First-principles data

compound & symmetry & theory & remark & hole mass (harmonic mean over directions) [m_e] \\
\hline
Mg6SSe5 & Cm, no. 8 & DFT (PBE) & doubtful & 0.551 \\
InAlO3 & Cm, no. 8 & DFT (PBEsol) & doubtful & 3.864 \\